Computed values

- baddeleyite-type HfO2, Hf-site Co, spin magnetic moments of 4 and 5 μB in charge states +1 and 0, respectively, metastable in charge state +1: DD-r2SCAN (remark: the same atoms are lower as another defect; may be a broken-symmetry spin state; such values missed their lab check) effective phonon energy ħΩ in charge state +1, along the +1/0 configuration coordinate 26 meV, lattice relaxation energy in charge state 0, starting from the relaxed structure of charge state +1 1.34 eV, electron–phonon coupling strength (Huang–Rhys factor) in charge state 0, from the geometry of charge state +1 41, effective phonon energy ħΩ in charge state 0, along the +1/0 configuration coordinate 28 meV, photoluminescence linewidth at 0 K for recombination of a conduction-band electron with the defect in charge state +1 0.54 eV
- InGaZnO4 (space group P2/m), interstitial N atom, no cation disorder, net spin moment 1 μB in charge state +2 and 2 μB in charge state +1, charge state +2 being a metastable configuration: DD-r2SCAN (remark: one charge is never the lowest (negative U); such values missed their lab check) effective phonon energy ħΩ in charge state +2, along the +2/+1 configuration coordinate 28 meV, lattice relaxation energy in charge state +1, starting from the relaxed structure of charge state +2 2.00 eV, electron–phonon coupling strength (Huang–Rhys factor) in charge state +1, from the geometry of charge state +2 53, effective phonon energy ħΩ in charge state +1, along the +2/+1 configuration coordinate 35 meV, photoluminescence linewidth at 0 K for recombination of a conduction-band electron with the defect in charge state +2 0.39 eV
- ordered Hf0.5Zr0.5O2 (space group Pc), vacancy on the Zr sublattice, spin magnetic moments of 0 and 1 μB in charge states -2 and -3, respectively, metastable in charge state -3: DFT (r2SCAN) (remark: one charge is never the lowest (negative U); one vibration describes it poorly; such values missed their lab check) effective phonon energy ħΩ in charge state -2, along the -2/-3 configuration coordinate 79 meV, effective phonon energy ħΩ in charge state -3, along the -2/-3 configuration coordinate 45 meV
- baddeleyite (ZrO2), interstitial F atom, spin magnetic moments of 2 and 1 μB in charge states +1 and 0, respectively, metastable in charge state 0: HISS (remark: the same atoms are lower as another defect; such values missed their lab check) effective phonon energy ħΩ in charge state +1, along the +1/0 configuration coordinate 34 meV, lattice relaxation energy in charge state 0, starting from the relaxed structure of charge state +1 1.72 eV, electron–phonon coupling strength (Huang–Rhys factor) in charge state 0, from the geometry of charge state +1 43, effective phonon energy ħΩ in charge state 0, along the +1/0 configuration coordinate 36 meV, photoluminescence linewidth at 0 K for recombination of a conduction-band electron with the defect in charge state +1 0.64 eV
- beta-Si3N4 (space group P63/m), vacancy of N, on the N site with 3 Si neighbours at a mean 1.73 Å, net spin 1 μB at charge +2 and 0 μB at charge +1: hybrid DFT (HSE06) (remark: one charge is never the lowest (negative U); such values missed their lab check) effective phonon energy ħΩ in charge state +2, along the +2/+1 configuration coordinate 32 meV, lattice relaxation energy in charge state +1, starting from the relaxed structure of charge state +2 1.63 eV, electron–phonon coupling strength (Huang–Rhys factor) in charge state +1, from the geometry of charge state +2 36, effective phonon energy ħΩ in charge state +1, along the +2/+1 configuration coordinate 41 meV, photoluminescence linewidth at 0 K for recombination of a conduction-band electron with the defect in charge state +2 0.65 eV